First-principles data

Formula	Space group	Method	Excess of the smallest direct bandgap over the fundamental bandgap at the DD-r2SCANH level [eV]
TeSe2	C2	DD-r2SCANH with spin-orbit coupling	0.04
HgZn3Te4	Pmn21	DD-r2SCANH with spin-orbit coupling	0.00
Cs4TeI2	Cmmm	DD-r2SCANH with spin-orbit coupling	0.09
LiMgAlP2	I-4	DD-r2SCANH	0.00
Li5AsO5	C2/m	DD-r2SCANH with spin-orbit coupling	0.32
Al2Be2O5	Pna21	DD-r2SCANH	0.45
Al2CaCO2	P-3m1	DD-r2SCANH	0.91
InSi2P	Pmn21	DD-r2SCANH with spin-orbit coupling	0.09
zinc-blende LiF	F-43m	DD-r2SCANH	0.00
BeCs2GeTe4	Cc	DD-r2SCANH with spin-orbit coupling	0.00
V2Hg3O6	P-1	DD-r2SCANH with spin-orbit coupling	0.45
IrSiSe3	P-31m	DD-r2SCANH with spin-orbit coupling	0.16